Calculated properties

Q: What does r2SCAN+U, with Eu²⁺ and U = 5 eV give for EuGa2H8 (I4/m)?
A: The position of the lowest empty 4f level by r2SCAN+U is 11.2 eV and the position of the highest filled 4f level by r2SCAN+U is 0.9 eV.

Task: estimate the r2SCAN+U, with Eu²⁺ and U = 5 eV result for EuIrCu (Imma).
Answer: position of the lowest empty 4f level by r2SCAN+U 8.4 eV and position of the highest filled 4f level by r2SCAN+U -1.1 eV

Q: What does r2SCAN+U, with Eu²⁺ and U = 5 eV give for Eu₂Bi₂S₅ (europium bismuth sulfide) (P-3m1)?
A: The position of the lowest empty 4f level by r2SCAN+U is 10.2 eV and the position of the highest filled 4f level by r2SCAN+U is 0.1 eV.

Task: estimate the r2SCAN+U, with Eu²⁺ and U = 5 eV result for EuSeO₃ (P-1).
Answer: position of the lowest empty 4f level by r2SCAN+U 12.9 eV and position of the highest filled 4f level by r2SCAN+U 2.2 eV

Task: estimate the r2SCAN+U, with Eu²⁺ and U = 5 eV result for Eu₃BN₂Cl₃ (C2).
Answer: position of the lowest empty 4f level by r2SCAN+U 10.6 eV and position of the highest filled 4f level by r2SCAN+U 0.4 eV

Q: What does r2SCAN+U, with Eu²⁺ and U = 5 eV give for EuB₂O₃F₂ (P-3)?
A: The position of the lowest empty 4f level by r2SCAN+U is 14.0 eV and the position of the highest filled 4f level by r2SCAN+U is 3.2 eV.

Task: estimate the r2SCAN+U, with Eu²⁺ and U = 5 eV result for Eu₃SnI₈ (europium tin iodide) (R-3m).
Answer: position of the lowest empty 4f level by r2SCAN+U 10.0 eV and position of the highest filled 4f level by r2SCAN+U -0.3 eV

Task: estimate the r2SCAN+U, with Eu²⁺ and U = 5 eV result for EuHBr (europium hydride bromide) (P4/nmm).
Answer: position of the lowest empty 4f level by r2SCAN+U 11.4 eV and position of the highest filled 4f level by r2SCAN+U 1.0 eV

Task: estimate the r2SCAN+U, with Eu²⁺ and U = 5 eV result for EuAlF₅ (europium aluminum fluoride) (C2/c).
Answer: position of the lowest empty 4f level by r2SCAN+U 15.0 eV and position of the highest filled 4f level by r2SCAN+U 4.3 eV

Q: What does r2SCAN+U, with Eu²⁺ and U = 5 eV give for EuIn2As2 (P63/mmc)?
A: The position of the lowest empty 4f level by r2SCAN+U is 8.4 eV and the position of the highest filled 4f level by r2SCAN+U is -1.9 eV.

Q: What does r2SCAN+U, with Eu²⁺ and U = 5 eV give for Eu2FeH6 (Fm-3m)?
A: The position of the lowest empty 4f level by r2SCAN+U is 10.0 eV and the position of the highest filled 4f level by r2SCAN+U is -0.3 eV.